{"formula": "NbCr2RuCN", "sg": "Pm", "case": "2 + 2 superlattice", "xc": "r²SCAN", "remark": "doubtful: a missing or small moment may come from starting with too little spin, or none", "mean density of states in a window of roughly ±0.4 eV centred on EF [states/eV per atom]": 0.620}